{"compound": "Ti2GaGe3", "space_group": "Amm2, No. 38", "system": "(001) surface plane", "method": "r²SCAN", "remark": "on the second side of (001), next to Ge and Ti", "energy of N2's fragments side by side in r2SCAN [eV]": -0.90}
{"compound": "Sc2RuZn3", "space_group": "R-3m", "system": "(10-11) surface", "method": "r²SCAN", "remark": "on the second side of (10−11), nearest to Sc", "energy of N2's fragments side by side in r2SCAN [eV]": -3.17}